ScZr2 [P63/mmc] by r2SCAN → volumetric mass density 5.31 g/cm3, decomposition energy (negative if stable) 67 meV atom⁻¹, cohesive energy 5.08 eV/atom, N(EF) 1.37 per eV per atom
tetragonal CaAu2Si2 [#139] by PBEsol → volumetric mass density 8.78 g/cm3, N(EF) 0.27 per eV per atom